| crystal | space group | system | theory | result |
|---|---|---|---|---|
| HfTi2TaSi4 | Pmmm | at 8 GPa | r2SCAN | theoretical band gap 0.00 eV |
| Mo₂Ta₂CN₃ | P3m1 | - | PW91 | density of states within about 0.2 eV of the Fermi level 0.315 states/eV per atom |
| InAl₂As₃ | I4̄m2 | - | PET-MAD-S 1.6+D3(BJ) (machine-learned potential) | shear modulus (Hill average) 34.62 GPa; Young's modulus (Hill average) 88.33 GPa; elastic constant C11 119.2 GPa; elastic constant C12 27.75 GPa; elastic constant C13 50.23 GPa; elastic constant C33 96.09 GPa |
| SrSc₂HfO₆ | Imm2 | - | PBEsol | energy of formation -3.40 eV per atom |